hybrid DFT (HSE06) gives Mg-Ta co-doped wurtzite GaN with 8.33% Mg and 4.17% Ta on the cation sites (stress-free, Ga42Mg4Ta2N48 SQS supercell, one configuration) (remark: not checked against measurements) a static k value perpendicular to the c-axis at fixed strain of 9.55 and a static dielectric tensor component ε_33 at fixed strain of 10.70.

LAK on r2SCAN geometries gives an O atom (bonded to 2 In, 1 Ga and 1 Zn; 2.61 Å from the defect) at an O vacancy (charge +2; the missing O was bonded to 3 In and 1 Ga; nearest metals In at 2.2 Å, In at 2.3 Å, Ga at 2.3 Å, In at 2.7 Å and In at 3.4 Å) in melt-quenched amorphous InGaZnO4 (quench rate 270 K/ps) (remark: such values missed their lab check; a learned potential made the glass; the structure isn't a minimum in HSE06) a ¹⁷O NMR quadrupolar coupling parameter C_Q of -1.07 MHz.

ωB97X-D3(BJ) gives gaseous IrH(PF3)⁺ (doublet, cation of: hydrido(trifluorophosphine)iridium) a net Hirshfeld charge on the Ir atom of 0.53 e, a net Hirshfeld charge on the H atom of 0.05 e, a Hirshfeld (stockholder) charge on the trifluorophosphane ligand of 0.43 e, a Hirshfeld spin population on the Ir atom of 0.98, a Hirshfeld spin population on the H atom of 0.00 and a Hirshfeld spin population on the trifluorophosphine ligand of 0.02.

CCSD(T)//ωB97X-D3(BJ) predicts that the ionizing electron–B(SH)3 collision producing B(SH)2 + SH⁺ + 2e in the gas phase (remark: not checked against measurements) has a 0 K thermochemical limit for the reaction of 14.62 eV.